First-principles data

* alpha-Al2O3 (R-3c), Fe on Al's site, charge -2, spin 3/2, about C3 symmetry, nucleus: Al with 6 O at 1.80 to 2.09 Å, 2.76 Å from the atom with the most spin, mean of 3 alike: DD-PBE0 on HSE06 geometries (remark: the isotropic part lacks core polarization) isotropic ²⁷Al hyperfine coupling a -0.64 MHz, axial ²⁷Al hyperfine coupling b (A∥ = a + 2b) 0.89 MHz